According to BLYP, monoclinic Ga$_2$AgCuBr$_8$ [C2] (P = 4.5 GPa) has a calculated E$_{gap}$ of 1.9 eV. At the SevenNet-l3i5 (machine-learned potential) level, tetragonal Pt$_2$MnHf [I4/mmm] shows a formation energy from the elements of -0.8 eV atom⁻¹. At the r2SCAN+D3(BJ) level, monoclinic GeInF$_5$ [C2/c] (fixed GeBiF$_5$ cell) shows a calculated E$_{gap}$ of 3.6 eV. According to r2SCAN, tetragonal SnCdSe$_2$ [P4/mmm] has a lowest optical phonon frequency at Γ (imaginary shown as negative) of 37.20 cm-1.